Bis(ethylcyclopentadienyl)ruthenium adsorbed on a full inhibitor layer of (dimethylamino)trimethylsilane (bound by SiMe3(NMe2) → SiC3H9* + C2H6N*; 0.7 per nm²) on dehydrated a-SiO$_{2}$ (1.4 free OH nm⁻², strained and exposed Si) (lateral cell area: 1.45 nm²) was studied in transition-state theory on ωB97M-V//r²SCAN+rVV10 (remark: not checked against measurements; one patch of a glass that a learned potential made; the slab has a lower form; with estimated vibrations), where its Arrhenius activation energy of molecular desorption (250 °C) equals 1.03 eV, its log10 of the rate constant of molecular desorption in s⁻¹ (150 °C) equals 6.0, its log10 of the rate constant of molecular desorption in s⁻¹ (250 °C) equals 8.3 and its log10 of the rate constant of molecular desorption in s⁻¹ (350 °C) equals 9.9.

The reaction [C6H6N]* + SiH2(NEt2)2 → NEt2* + [C6H6N]SiH2(NEt2) (SiH2(NEt2)2 = bis(diethylamino)silane) at a full inhibitor layer of aniline (bound by aniline → C6H6N* + ½ H2; 5.4 per nm²) on bare Cu(111) surface (A = 1.48 nm², P = 10 Pa) was studied in transition-state theory on r²SCAN+rVV10 (remark: not checked against measurements; a higher saddle may lie on the way; a surface atom is drawn up, over an unknown barrier; an unconfirmed saddle; the separated products may be too high; the top may be a constrained point on the way into the layer; with estimated vibrations), where its log10 of the net rate per site in s⁻¹, ignoring competing reactions (150 °C) equals -31.7, its log10 of the net rate per site in s⁻¹, ignoring competing reactions (250 °C) equals -26.1 and its log10 of the net rate per site in s⁻¹, ignoring competing reactions (350 °C) equals -22.3.

AlCl3 adsorbed on a full inhibitor layer of butanethiol (bound by BuSH → C4H9S* + ½ H2; 6.1 per nm²) on bare W(110) surface (lateral cell area: 1.48 nm²) was studied in transition-state theory on r²SCAN+rVV10 (remark: not checked against measurements; with estimated vibrations), where its Arrhenius activation energy of molecular desorption (250 °C) equals 0.32 eV, its log10 of the prefactor of molecular desorption in s⁻¹ (250 °C) equals 16.1, its log10 of the rate constant of molecular desorption in s⁻¹ (150 °C) equals 12.3 and its log10 of the rate constant of molecular desorption in s⁻¹ (250 °C) equals 13.0.

The reaction Hf(NMe2)4 → HfC8H24N4(H)* (in which the surface's O-H bond parts, with what it took from the surface in brackets; Hf(NMe2)4 = tetrakis(dimethylamido)hafnium) at a full inhibitor layer of (dimethylamino)dimethyl(3,3,3-trifluoropropyl)silane (bound by SiMe2(C2H4CF3)(NMe2) + H* → SiC5H10F3* + C2H7N; 1.7 per nm²), less one molecule per cell, on amorphous HfO2 with 6.7 OH per nm² (1.19 nm² cell) was studied in r²SCAN+rVV10 (remark: not checked against measurements; a product has no bond to the surface, and might desorb; one patch of a glass that a learned potential made), where its reaction energy (from the separated reactants to the adsorbed products) equals -1.25 eV.

Within transition-state theory on rev-vdW-DF2//r²SCAN+rVV10, the reaction [C6H6N]* + MoO2Cl2 → Cl* + [C6H6N]MoO2Cl at a full inhibitor layer of aniline (bound by aniline → C6H6N* + ½ H2; 3.9 per nm²), less one molecule per cell, on Mo(110), with half a layer of O in threefold hollows (2×1) (1.82 nm² cell, gas at 10 Pa) (remark: not checked against measurements; a lower path may exist; from a constrained structure, not a true saddle; the top may be a constrained point on the way into the layer; with estimated vibrations) is found to have a Arrhenius activation energy of the reaction from the adsorbed state (400 °C) of 1.49 eV, a log10 of the rate constant of the reaction from the adsorbed state in s⁻¹ (400 °C) of 2.4 and a log10 of the reaction probability per collision (400 °C) of -3.9.

HfCl4 adsorbed on a full inhibitor layer of CF3C2H4SH (bound by CF3C2H4SH → C3H4SF3* + ½ H2; 5.7 per nm²) on bare Ru(0001) surface (lateral cell area: 1.57 nm²) was studied in transition-state theory on optB88-vdW//r²SCAN+rVV10 (remark: not checked against measurements; with estimated vibrations), where its log10 of the rate constant of molecular desorption in s⁻¹ (150 °C) equals 12.7.

Within transition-state theory on rev-vdW-DF2//r²SCAN+rVV10, the reaction GaMe3 → GaMe2* + Me* (GaMe3 = trimethylgallium) at a full inhibitor layer of butanethiol (bound by BuSH → C4H9S* + ½ H2; 5.6 per nm²), less one molecule per cell, on bare TiN(100) (1.78 nm² cell, gas at 10 Pa) (remark: not checked against measurements; from a constrained structure, not a true saddle; the inhibitors move aside, over an unknown barrier; the reference layer relaxed to a lower form; with estimated vibrations) is found to have a log10 of the rate constant of the reaction from the adsorbed state in s⁻¹ (250 °C) of -1.1.

Within transition-state theory on rev-vdW-DF2//r²SCAN+rVV10, the reaction O-[C4H11Si]* + MoO2Cl2 → O-MoOCl2(O[C4H11Si])* at a full inhibitor layer of butylsilane (bound by SiH3(nBu) + H* → SiC4H11* + H2; 2.7 per nm²) on amorphous Al2O3 with 7.2 OH per nm² (1.11 nm² cell, gas at 10 Pa) (remark: not checked against measurements; from a constrained structure, not a true saddle; one patch of a glass that a learned potential made; the slab has a lower form; with estimated vibrations) is found to have a log10 of the rate constant of the reaction from the adsorbed state in s⁻¹ (400 °C) of 6.6.